First-principles data

We ran r²SCAN on Hf(SeO3)2 in P21/c and found that its Pugh's ductility index (B/G) is 1.79, its vl is 3.78 km/s, its transverse sound velocity is 2.14 km/s, its Debye velocity is 2.38 km/s, its Debye temperature is 283 K and its minimum phonon thermal conductivity is 0.71 W/m-K. When Au8Sc in I4/mmm, no. 139 is calculated with r²SCAN, the density of states at the Fermi level is 0.39 per eV per atom. When BiMgPd6 in P4/mmm, no. 123 is calculated with r²SCAN, the density of states at the Fermi energy including spin-orbit interaction is 0.59 per eV per atom. We ran r²SCAN on Dion–Jacobson layered perovskite rubidium calcium niobate and found that its average electron effective mass is 0.46 m0. When B2RuY in Pnma, no. 62 is calculated with r²SCAN, the incompressibility is 191 GPa. We ran r²SCAN on Mg2MnRh9 in P4/mmm, no. 123 and found that its average Bader volume per Mg atom is 4.9 Å^3, its average Bader volume per Mn atom is 9.8 Å^3 and its average Bader volume per Rh atom is 16.6 Å^3. When GaMg2Rh4Si in P4/mmm, no. 123 is calculated with r²SCAN, the 3p-projected electron count per Si site in the occupied bands is 2.9 and the centre of gravity of the occupied Si 3p states with respect to the Fermi energy is -4.61 eV. We ran r²SCAN+U on FeH2Na2O6P2 in Pnma, no. 62 and found that its shortest H–P bond length is 1.40 Å, its shortest P–O bond length is 1.52 Å, its shortest Fe–O bond length is 2.11 Å and its shortest Na–O bond length is 2.26 Å. When V5IrPt4 in P4/mmm is calculated with r²SCAN, the incompressibility is 230 GPa. When PdSn2Y in P4/nmm, no. 129 is calculated with r²SCAN, the 4d-projected electron count per Y site in the occupied bands is 2.1, the centre of gravity of the occupied Y 4d states with respect to the Fermi energy is -2.24 eV, the 4d-projected electron count per Pd site in the occupied bands is 9.3, the centre of gravity of the occupied Pd 4d states with respect to the Fermi energy is -3.27 eV, the 5s-projected electron count per Sn site in the occupied bands is 1.4 and the centre of gravity of the occupied Sn 5s states with respect to the Fermi energy is -7.20 eV. We ran r²SCAN on Hf3Ir2AuAl3 in P-62m and found that its interband ε2 at 3 eV is 16 and its interband ε2 at 5 eV is 10. When CaCoO8Te2 in Cmmm, no. 65 is calculated with r²SCAN+U, the magnitude of the Co spin magnetic moment with spin-orbit coupling is 2.63 Bohr magnetons. When B3Ce2Co7 in P6/mmm, no. 191 is calculated with r²SCAN, the shortest Co–B bond length is 2.04 Å, the dNN(Co–Co) is 2.44 Å and the shortest Ce–Co bond length is 2.86 Å. We ran r²SCAN+rVV10 on InPd2Te3 in P-3m1, no. 164 and found that its optical dielectric constant (real part, 633 nm) is -11 and its ε2 at 633 nm is 25. We ran r²SCAN on BiS4Y6 in Cmcm, no. 63 and found that its orbital-resolved DOS at EF for Y 4d (eV⁻¹ per Y atom) is 0.98, its orbital-resolved DOS at EF for Bi 6s (eV⁻¹ per Bi atom) is 0.011, its orbital-resolved DOS at EF for Bi 6p (eV⁻¹ per Bi atom) is 0.081 and its orbital-resolved DOS at EF for S 3p (eV⁻¹ per S atom) is 0.096. When AuMgPdZr in F-43m, no. 216 is calculated with r²SCAN, the ħω_p (intraband, unscreened) is 5.40 eV, the lowest volume plasmon energy Ep is 11.92 eV, the quasi-static Q_LSPR (−ε1/ε2) at 633 nm is 0.26, the solar absorptance αs (opaque) is 39 %, the daylight transmission at 10 nm thickness is 41 % and the mean interband ε″ (800–2500 nm) is 25. When AuPd2Pt in R3m, no. 160 is calculated with r²SCAN, the average partial charge on palladium by Bader partitioning is 0.07 e, the average partial charge on platinum by Bader partitioning is -0.10 e and the average partial charge on gold by Bader partitioning is -0.05 e. When Al2GaLa2Si in P-6m2, no. 187 is calculated with r²SCAN, the interband ε2 at 0.5 eV is 3.0, the interband ε2 at 0.75 eV is 6.0, the interband ε2 at 1 eV is 18, the interband ε2 at 1.25 eV is 25, the interband ε2 at 1.5 eV is 26 and the interband ε2 at 2 eV is 17. We ran r²SCAN on AsHfSbTi in P-6m2, no. 187 and found that its average Bader volume per Hf atom is 14.8 Å^3, its average Bader volume per Ti atom is 11.1 Å^3, its average Bader volume per Sb atom is 30.6 Å^3 and its average Bader volume per As atom is 25.1 Å^3. We ran r²SCAN+rVV10 on CaYBi in I4/mmm and found that its principal EFG component Vzz at the Bi site is -4.63 ×10²¹ V/m², its EFG asymmetry parameter η at the Bi site is 0.00, its absolute value of eQV_zz/h at the bismuth nucleus is 47.2 MHz and its highest-frequency Bi NQR line is 7.87 MHz. When I6LiV2 in C2, no. 5 is calculated with r²SCAN+U+rVV10, the 3d-projected electron count per V site in the occupied bands is 3.6, the occupied V 3d band center relative to the valence band maximum is -1.52 eV, the 5p-projected electron count per I site in the occupied bands is 5.4 and the occupied I 5p band center relative to the valence band maximum is -2.39 eV. When NiMn2(PO4)3 in C2 is calculated with r²SCAN+U, the spacing between the uppermost valence band and the next one of like spin is 0.73 eV. We ran r²SCAN on Sr2SnRuO6 in Fm-3m and found that its magnetic moment is 0.00 μB per atom. We ran r²SCAN on Mg2RuSn in P6_3/mmc, no. 194 and found that its incompressibility is 91 GPa.